Compound  System  Functional  Remark  Reaction energy of the ligand's uptake [eV]
GaF3(01-12) at its fivefold site  reaction Ga* + F* + SiH4(g) → GaH* + SiH3F(g) at a top Ga atom (originally bonded to 5 F), 2.01 nm² cell  rev-vdW-DF2//r2SCAN+rVV10  not checked against measurements; a state may be metastable  0.00
LiF (100)  reaction Li* + F* + iPrOH(g) → Li(OiPr)* + HF(g) at a top Li atom (originally bonded to 5 F), simulation cell with a 1.18 nm² cross-section parallel to the surface  ωB97M-V//r2SCAN+rVV10  not checked against measurements  0.98
CdF2 (111)  reaction CdCl* + F* + HCl(g) → CdCl2* + HF(g) at a top Cd atom (originally bonded to 7 F), simulation cell with a 1.50 nm² cross-section parallel to the surface  r2SCAN+rVV10  not checked against measurements  -0.71
5-fold site on the FeF3(01-12) surface  reaction Fe(acac)2* + F* + Hacac(g) → Fe(acac)3* + HF(g) at a top Fe atom (originally bonded to 5 F), simulation cell with a 1.33 nm² cross-section parallel to the surface  HSE06-D3(BJ)//r2SCAN+rVV10  not checked against measurements; a state may be metastable; crowded by its periodic images  1.37